Simulation summary

DFT (r2SCAN) predicts that MnZrGe (P-62m, hexagonal) has a maximum local magnetic moment of 3.50 Bohr magnetons, a μ_0M_s of 0.65 T, a magnitude of the spin polarization at the Fermi level of 1 % and an energetic preference for ferromagnetism over the lowest-lying alternative ordering of 96 meV per magnetic atom.

DFT (r2SCAN) predicts that Ti6ZnN4 (Cmcm, orthorhombic) has a compression modulus of 215 GPa.

r2SCAN+U+rVV10 gives Co2TcO7H3 (P2_1/m, monoclinic) an atomic volume of 12 A^3/atom.

DFT (r2SCAN) gives Ga3Ni2 (P-3m1, trigonal) an E_f of -0.4 eV atom⁻¹.

HSE06, as a correction to r2SCAN+rVV10 gives the (010) surface of LiAlTe2 (Pna21) (against: water) an ionization potential from the HSE06 hybrid functional of 6.05 eV and an electron affinity χ calculated with HSE06 of 3.00 eV.

rev-vdW-DF2 gives RhPt2PdSe4I2F2 (P1, triclinic) an atomic volume of 24 A^3/atom.

hybrid DFT (HSE06) predicts that TaErCa2O6 (P2_1/c, monoclinic) (remark: 4f levels left out) has a theoretical direct band gap of 5.74 eV.

a learned potential, on slabs that it relaxed and DFT didn't gives Tl2Pd5Y (I4/mmm, tetragonal) (face: (0 0 1)) a Wulff-averaged surface energy from slabs optimized by a machine learning interatomic potential without DFT relaxation of 1.35 J m⁻², a relative area of the predominant {hkl} family on the equilibrium crystal shape (ECS), from MLIP-optimized slabs without DFT reoptimization of 25 %, a flatness of the Wulff construction from slabs optimized with a machine-learned interatomic potential and not with DFT of 1.08, a Wulff shape elongation (MLIP-relaxed slabs, no DFT relaxation) of 1, an equilibrium morphology sphericity (slabs optimised by ML potential, not by DFT) of 0.97 and a {001} contribution to the surface area of the equilibrium crystal shape (ECS), from slabs optimized with an ML potential rather than DFT of 14 %.

r2SCAN+rVV10 predicts that Nd18K2Te21 (C2/m, monoclinic) (remark: 4f levels left out) has a theoretical band gap E_g of 0.0 eV.

r2SCAN+rVV10 gives the (102) surface of CdIn2SnAs4 (I-42m) a surface energy σ of 0.7 J m⁻².

r2SCAN+rVV10 gives Ni4GaGeSi2 (Pm) a density ρ of 7.25 g/cc, an energy above the convex hull of competing phases of 38 meV per atom, an atomisation energy per atom of 4.95 eV atom⁻¹ and a density of states at the Fermi level of 0.24 per eV per atom.

DFT (r2SCAN) predicts that Cr2InNa2S6 (C2/m, monoclinic) (remark: the magnetic order is undecided) has a maximum local magnetic moment of 2.67 Bohr magnetons, a μ_0M_s of 0.26 T, a magnitude of the spin polarization at the Fermi level of 97 % and an energetic preference for ferromagnetism over the lowest-lying alternative ordering of 4 meV per magnetic atom.